With PET-OMat-S (machine-learned potential), we obtain for Ru2Cu5Al5 in R3, #146 a polycrystalline shear modulus in the Voigt-Reuss-Hill approximation of 43.18 GPa, a Young's modulus (Voigt–Reuss–Hill average) of 116.8 GPa, an elastic stiffness constant C11 of 172.8 GPa, an elastic stiffness constant C12 of 123.2 GPa, an elastic stiffness constant C13 of 86.91 GPa and an elastic stiffness constant C33 of 255.7 GPa.
With EAM (force field), we obtain for W6PtAl in Pm-3, #200 (+0.5% biaxial strain in the (001) plane) a strain energy of 1.473 meV atom⁻¹ and a mean in-plane stress σ_∥ (positive = tensile) of 2.813 GPa.
Calculations on SnGe4Si in P3m1, #156 (-2.25% biaxial strain in the (11-20) plane, other dimensions held) with PBE0 yield a calculated energy band gap of 0.0 eV.
Calculations on La2ScAl3O9 in Cmmm, #65 (at 4 GPa) with PBE yield a maximum distance from Sc to its first-shell neighbors of 2.651 Å and a volume change of -1.955 %.
Calculations on Cs2PbSe3 in Cmcm, #63 with PBE (remark: doubtful: it includes the strain energy of another functional's geometry) yield a ΔH_f of -0.8 eV per atom.
With PBE+U, we obtain for Gd12Fe2In3 in I4/mmm, #139 a ΔH_f of -0.2 eV per atom.
With PBEsol, we obtain for PbSi9 in I-4m2 a mass per unit volume of 3.534 g/cm³, a mean nearest-neighbour distance of 2.390 Å, a lattice parameter a of 3.928 Å, a unit-cell parameter c of 28.01 Å and an average of the 4 shortest interatomic distances from the Pb site of 2.593 Å.
With PBEsol, we obtain for Pt2Pd2GeSi3 in Pm, #6 (+3% uniaxial strain along [001]) a density of electronic states g(E) within roughly 0.4 eV on either side of the Fermi level of 0.279 states/eV per atom, a strain energy of 6.656 meV atom⁻¹ and a σ (uniaxial, tension positive) of 4.648 GPa.
With PET-MAD-S 1.6 (machine-learned potential), we obtain for AuGa2 in I4/mcm, #140 (remark: doubtful: it relaxed to a cell whose proportions differ from the given one's by over 8%) a ΔH_f of -0.1 eV per atom.
Calculations on Pd3TeSe5 in P31m, #157 with PBEsol yield a mass per unit volume of 7.735 g/cm³, a mean nearest-neighbour distance of 2.534 Å, a lattice parameter a of 6.590 Å, a unit-cell parameter c of 4.805 Å and an average of the 6 shortest interatomic distances from the Pd site of 2.549 Å.
Calculations on In3AlAs4 in P3m1 (on the lattice of In3AlSb4) with HSE06 yield a calculated energy band gap of 0.0 eV.
With PBEsol, we obtain for ordered Sc0.5In0.5N in R-3m, #166 (-4.5% uniaxial strain along [0001]) (remark: without LO-TO splitting) a maximum zone-center phonon frequency (no LO-TO splitting) of 595 cm^-1.
Calculations on ordered Mg0.5Hg0.5Te5 in C2/m, #12 with r²SCAN+D3(BJ) yield a density of electronic states g(E) within roughly 0.4 eV on either side of the Fermi level of 0.288 states/eV per atom.
Calculations on Nb4AlC3 in P63/mmc, #194 with r2SCAN yield an average volume per atom of 13 Å3/atom.
With HSE06@PBE, we obtain for Zr7P4O8 in P-1, #2 (+1.5% uniaxial strain along [010], other dimensions held) a calculated lowest direct band-gap energy E_dir of 1.661 eV.
With vdW-DF, we obtain for K3Ta2NbO9 in P4/mmm, #123 an average electron effective mass of 0.41 m₀.
Calculations on LaPd5 in P6/mmm, #191 with PBE (remark: doubtful: the average over energy may be far from the value at the Fermi level itself, and can even change the other way) yield a density of electronic states g(E) within roughly 0.2 eV on either side of the Fermi level of 0.796 states/eV per atom.
With PBE, we obtain for LaVO2S in P4/mmm, #123 a ΔH_f of -2.2 eV per atom.
With PBE, we obtain for Ba3AlAs3 in Cmce, #64 a maximum distance from As to its first-shell neighbors of 2.546 Å.
Calculations on Ti3W4 in Fmmm with PBE yield a density of electronic states g(E) within roughly 0.2 eV on either side of the Fermi level of 1.214 states/eV per atom.
Calculations on CoCuGeSi in Pm, #6 (-0.8% uniaxial strain along [010]) with PBEsol yield a lattice parameter a of 5.288 Å, a unit-cell edge length b of 3.359 Å, a unit-cell parameter c of 5.814 Å, a mass per unit volume of 7.178 g/cm³, a mean nearest-neighbour distance of 2.310 Å and a shortest center-to-vertex distance in the Ge coordination polyhedron of 2.310 Å.
Calculations on rock-salt SrTe in Fm-3m with PBEsol yield an average volume per atom of 36 Å3/atom.
With PBE, we obtain for Ti2Ni2InP in R3m, #160 (remark: without LO-TO splitting) a maximum zone-center phonon frequency (no LO-TO splitting) of 319 cm^-1.
With LDA, we obtain for 2H-CuGaO2 in P63/mmc (+1% biaxial strain in the (11-20) plane) (remark: doubtful) a hole eff. mass (directional harmonic avg.) of 2.948 m₀.